Calculated properties

DFT (PBEsol) gives CoNi3Ge2Si2 (Pm) (+2.25% biaxial strain in the (001) plane, other dimensions held) an electronic DOS in a window of about ±0.2 eV centered on the Fermi energy of 0.307 states/eV per atom, an elastic strain energy of 15.00 meV per atom and an average in-plane normal stress (+ tensile, − compressive) of 8.218 GPa.

DFT (PBEsol) predicts that ZrTaCSi (#160) (at 6 gigapascals) has an electronic DOS in a window of about ±0.2 eV centered on the Fermi energy of 0.611 states/eV per atom and a ⟨vF⟩ of 4.243 10⁵ m/s.

r2SCAN+rVV10 predicts that NbMoSe4 (niobium molybdenum selenide) (#187) has an electronic DOS in a window of about ±0.2 eV centered on the Fermi energy of 0.457 states/eV per atom.

DFT (PBE) predicts that delta-AuSn (#194) (+1% (10-10) biaxial strain) has an electronic DOS in a window of about ±0.2 eV centered on the Fermi energy of 0.328 states/eV per atom and a ⟨vF⟩ of 11.23 10⁵ m/s.

r2SCAN meta-GGA predicts that Li2HgBi intermetallic (#216) has an electronic DOS in a window of about ±0.2 eV centered on the Fermi energy of 0.578 states/eV per atom and a ⟨vF⟩ of 5.074 10⁵ m/s.

r2SCAN meta-GGA gives NbTa2Al6 intermetallic (#21) an electronic DOS in a window of about ±0.2 eV centered on the Fermi energy of 0.636 states/eV per atom.

DFT (PBEsol) predicts that VTaC2 (vanadium tantalum carbide) (#187) has an electronic DOS in a window of about ±0.2 eV centered on the Fermi energy of 0.569 states/eV per atom and a ⟨vF⟩ of 4.474 10⁵ m/s.

r2SCAN meta-GGA predicts that ZrNbN2 (zirconium niobium nitride) (#25) has an electronic DOS in a window of about ±0.2 eV centered on the Fermi energy of 0.511 states/eV per atom and a ⟨vF⟩ of 3.421 10⁵ m/s.